DFT results

the Cl_O defect in a-In-Ga-Zn-O with a cation ratio of In:Ga:Zn = 1:1:2 (former O site (originally 2 × Zn at 1.94/2.00 Å, 1 × In at 2.12 Å, 1 × Ga at 2.14 Å)) was studied in HSE06 hybrid DFT (remark: a learned potential made the glass; not checked against measurements; one site in one model; includes a lasting rearrangement of the glass), where its ΔE_rxn of O vacancy filling (½Cl2 reference, charge 0 → +1, E_F = E_C, negative when favored) equals -1.91 eV and its ΔE_rxn of O vacancy filling (½Cl2 reference, charge +2 → +1, E_F = E_C, negative when favored) equals -3.08 eV.
As on N's site next to Mn on Ga's site in wurtzite GaN (P63mc) (charge -1, spin 5/2, about C3v symmetry, nucleus: Ga with 4 N at 1.95 to 1.96 Å, 4.64 Å from the atom with the most spin) was studied in PBEsol on HSE06 geometries (remark: the isotropic part lacks core polarization), where its Fermi contact term for ⁶⁹Ga equals 30.3 MHz and its anisotropic part (A∥ − a_iso)/2 of the ⁶⁹Ga hyperfine interaction equals 1.11 MHz.
Mg_3 cluster adsorbed on Ru(0001) (lowest-energy flat-lying configuration) was studied in r2SCAN+rVV10 (remark: the program warned about an electronic state), where its smallest Mg-Mg separation within the cluster equals 3.14 Å, its shortest distance to a surface Ru atom equals 2.60 Å, its net Bader charge of the cluster equals 3.41 e, its total Hirshfeld spin moment of the cluster equals 0.0 Bohr magnetons and its cluster–support adhesion energy, E_adh (gas-phase cluster fixed in the adsorbed geometry as reference, positive for binding) equals 7.22 eV.
An O atom (bonded to H and O, and to Hf of the surface; donating an H bond to F) of intact adsorbed H2O2 on fluorinated monoclinic HfO2(-111) surface (18.3 F/nm²) (adsorbed at an areal density of 0.76/nm²) was studied in r2SCAN ΔSCF on r2SCAN+rVV10 geometries (remark: not checked against measurements; the surface is metastable, as it has a lower form; a bond of the surface opens), where its initial-state contribution to the O 1s core-level shift relative to O bonded to H and O in gaseous H2O2 equals 2.75 eV.
Within transition-state theory with Eckart tunneling on ωB97M-V//ωB97X-D3(BJ), the gas-phase abstraction Ir(acac)3 + CH3 → Ir(CH3C(O)CHC(CH2)O)(acac)2 + CH4 (acac: acetylacetonate) (remark: not checked against measurements) is found to have a decadic logarithm of the fraction of reactive collisions in the infinite-pressure limit at 100 °C of -8.6, a decadic logarithm of the fraction of reactive collisions in the infinite-pressure limit at 200 °C of -7.7, a decadic logarithm of the fraction of reactive collisions in the infinite-pressure limit at 300 °C of -7.1 and a decadic logarithm of the fraction of reactive collisions in the infinite-pressure limit at 400 °C of -6.6.
Within r2SCAN on HSE06 geometries, substitutional germanium on the aluminum site next to substitutional lithium on the aluminum site in 2H-aluminium nitride (charge +1, spin 1, about C1 symmetry, nucleus: N with 3 Al at 1.89 to 1.90 Å and 1 Li at 2.30 Å, 3.45 Å from the atom with the most spin) (remark: the ground state is unsure; in a test radical the isotropic part was over 25% off the all-electron value) is found to have an a_iso(¹⁴N) of 19.8 MHz and an axial part b of the ¹⁴N hyperfine interaction (A∥ = a_iso + 2b) of 15.9 MHz.
Within transition-state theory on RPBE with rev-vdW-DF2's prefactor, a single B adatom on bare Ti-terminated TiN(111) (remark: the same calculation in r2SCAN+rVV10 missed its lab check on barriers; the program warned about an electronic state; the slab's magnetism may be an artefact) is found to have a hopping rate per path in the easiest direction at 25 °C of 1.4 s⁻¹, a hopping rate per path in the easiest direction at 100 °C of 550 s⁻¹, a hopping rate per path in the easiest direction at 250 °C of 510000 s⁻¹ and a hopping rate per path in the easiest direction at 400 °C of 2.3e+07 s⁻¹.
P diffusion along the bcc Mo Σ5[001](210) STGB was studied in RPBE (remark: the same calculation in r2SCAN missed its lab check; may depend on the cell's width), where its energy penalty for P as an interstitial or interstitialcy relative to its most stable state there equals 1.07 eV.
near-interface Ge_Hf in an a-HfO2/a-InGaZn4O7 stack (layer: amorphous HfO2, distance from interface 1: 1.1 Å, bonded atoms: 5 O) was studied in TASK (remark: one site in one model; shallow levels aren't counted; includes a wider rearrangement of the stack), where its equilibrium charge state for E_F = E_VBM of a-InGaZn4O7 equals 2 e and its q(E_F = E_CBM), a-InGaZn4O7 equals 0.00 e.
Within ωB97X-D3(BJ), the pre-reaction complex of the gas-phase ligand exchange InHF2 + AlH3 → InH2F + AlH2F (singlet spin state) is found to have an entropy relative to the separated reactants at 298 K and 1 bar of -145.4 J/(mol K), a length of the extra indium-aluminum bond connecting the two reaction partners of 2.69 Å, a MBO(In–Al) for the additional bond between reactants 1 and 2 of 0.34, a length of the extra hydrogen-aluminum bond connecting the two reaction partners of 1.77 Å, a MBO(H–Al) for the additional bond between reactants 1 and 2 of 0.51 and a net charge of the first reactant fragment from Hirshfeld population analysis of -0.04 e.
An interstitial carbon atom in m-zirconium(IV) oxide (total magnetization (μB): 1 for q = +3, 0 for q = +2, metastable minimum for q = +3) was studied in HSE06 hybrid DFT (remark: one charge is never the lowest (negative U); the host also self-traps holes; such barriers missed their lab check, and real ones can be far lower), where its classical h⁺ capture barrier (CCD curve crossing, q_initial = +2) equals 0.01 eV and its E_b (Marcus), hole capture, q = +2 equals 0.03 eV.
the Si-terminated IrSi(011) surface with one Si atom at 1.5 Å depth replaced by Pd (indices refer to a cell with b < a < c) was studied in BEEF-vdW on rescaled rev-vdW-DF2 geometries (remark: the same calculation in rev-vdW-DF2 missed its lab check on pure metals; a whole plane shifted sideways, so it may depend on the slab's size), where its ΔE_sub (Pd from Pd(s), Si to Si(s)) equals 2.66 eV.